1 ML H(fcc)/Ru(0001), reaction Hf(NMe2)4 → HfC8H24N4(H)* (in which its N bonds to the surface's H, with what it took from the surface in brackets; Hf(NMe2)4 = tetrakis(dimethylamido)hafnium), 1.01 nm² supercell, gas pressure 10 Pa by transition-state theory on optB88-vdW//r2SCAN+rVV10 (remark: r2SCAN+rVV10 missed its lab check on sticking probabilities; another reaction may be faster) → Arrhenius activation energy of the surface reaction starting from the adsorbed state at 250 °C 0.56 eV, log10 of the surface reaction rate constant relative to the adsorbed state, k in s⁻¹, T = 250 °C 8.6, log10 of the reverse rate constant in s⁻¹ at 250 °C 7.0, log10 of the gross forward rate per site in s⁻¹ at 250 °C, not corrected for the reverse reaction 3.0
clean TiN(100) surface, reaction MoO2(acac)2 → C10H13MoO6* + H* (by C-H scission, on the surface's metal atoms; MoO2(acac)2 = bis(acetylacetonato)dioxomolybdenum) at a full inhibitor layer of butanethiol (bound by BuSH → C4H9S* + ½ H2; 5.6 per nm²), 1.78 nm² surface unit cell by optB88-vdW//r2SCAN+rVV10 (remark: not checked against measurements; from a constrained structure, not a true saddle; the reference layer relaxed to a lower form) → ETS − E(separated reactants) 3.46 eV, ΔETS, inhibited minus uninhibited surface, each at its best site 7.29 eV
pristine Cu(100), reaction Ru(EtCp)2 → C14H17Ru* + H* (by C-H scission; Ru(EtCp)2 = bis(ethylcyclopentadienyl)ruthenium) at a full inhibitor layer of aniline (bound by aniline → C6H6N* + ½ H2; 3.9 per nm²), 1.01 nm² surface unit cell by r2SCAN+rVV10 → reacting C-H distance at the transition state 1.82 Å, reacting H-Cu distance at the transition state 2.96 Å, reacting C-Cu distance at the transition state 2.13 Å
hydroxylated rutile SnO2(110) (4.7 terminal and 4.7 bridging OH per nm²), reaction O-[C3H9Si]* + Hf(NMe2)4 → O-Hf(NMe2)3* + [C3H9Si]NMe2 (Hf(NMe2)4 = tetrakis(dimethylamido)hafnium) at a full inhibitor layer of (dimethylamino)trimethylsilane (bound by SiMe3(NMe2) + H* → SiC3H9* + C2H7N; 2.3 per nm²), 1.29 nm² supercell, gas pressure 10 Pa by transition-state theory on HSE06-D3(BJ)//r2SCAN+rVV10 (remark: not checked against measurements; a higher saddle may lie on the way; an electron may have moved between the precursor and the surface; an unconfirmed saddle; its electronic state is in doubt; may be too low, as electrons probably enter the slab's coarsely sampled conduction band; other bonds change too; sensitive to the slab's thickness; the true top may be higher; with estimated vibrations) → log10(net TOF / s⁻¹) at 150 °C, without competing reactions -22.4, log10(net TOF / s⁻¹) at 250 °C, without competing reactions -19.2, log10(net TOF / s⁻¹) at 350 °C, without competing reactions -16.9
Cu2O(100) surface bearing 5.6 bridging OH groups per nm², representing the native oxide of copper, reaction HfCl4 → HfCl3* + Cl* at a full inhibitor layer of 3-hexyne (bound by hexyne + H* → C6H11*; 2.8 per nm²), 1.43 nm² supercell, gas pressure 10 Pa by transition-state theory on optB88-vdW//r2SCAN+rVV10 (remark: not checked against measurements; from a constrained structure, not a true saddle; in the adsorbed product the ligand only bridges to the surface; no saddle was found; the product can fall back, so it assumes a further step that takes 1 s; with estimated vibrations) → log10(net TOF / s⁻¹) at 150 °C, without competing reactions 2.3, log10(net TOF / s⁻¹) at 250 °C, without competing reactions -0.5, log10(net TOF / s⁻¹) at 350 °C, without competing reactions -2.4
a-Al2O3 with an OH site density of 7.2 sites/nm², reaction O-[C5H10F3Si]* + MoO2Cl2 → O-MoOCl2(O[C5H10F3Si])* at a full inhibitor layer of (dimethylamino)dimethyl(3,3,3-trifluoropropyl)silane (bound by SiMe2(C2H4CF3)(NMe2) + H* → SiC5H10F3* + C2H7N; 1.8 per nm²), 1.11 nm² supercell, gas pressure 10 Pa by transition-state theory on ωB97M-V//r2SCAN+rVV10 (remark: not checked against measurements; one patch of a glass that a learned potential made; the product can fall back, so it assumes a further step that takes 1 s; the slab has a lower form; with estimated vibrations) → log10(net TOF / s⁻¹) at 250 °C, without competing reactions -8.7, log10(net TOF / s⁻¹) at 400 °C, without competing reactions -10.0, log10(net TOF / s⁻¹) at 550 °C, without competing reactions -11.0
a-HfO2 with an OH site density of 6.7 sites/nm², bis(cyclopentadienyl)dihydridomolybdenum adsorbed, 1.19 nm² surface unit cell by transition-state theory on HSE06-D3(BJ)//r2SCAN+rVV10 (remark: not checked against measurements; one patch of a glass that a learned potential made) → Arrhenius E_des for intact molecular desorption at 250 °C 1.51 eV, log10 of the rate constant for non-dissociative desorption in s⁻¹ at 150 °C -0.5, log10 of the rate constant for non-dissociative desorption in s⁻¹ at 250 °C 3.0, log10 of the rate constant for non-dissociative desorption in s⁻¹ at 350 °C 5.3, log10 of the rate constant for non-dissociative desorption in s⁻¹ at 450 °C 6.9
SiOCH, modeled as methylated amorphous SiO2 with 2.8 Si-CH3 and 1.4 OH per nm², reaction O-H* + Cu(hfac)2 → O-Cu(hfac)* + Hhfac (Cu(hfac)2 = bis(hexafluoroacetylacetonato)copper), 2.90 nm² surface unit cell by ωB97M-V//r2SCAN+rVV10 (remark: r2SCAN+rVV10 missed its lab check on barriers; one patch of a glass that a learned potential made; the slab may have a lower form) → Ea from the adsorbed state 1.26 eV, ETS − E(separated reactants) -0.08 eV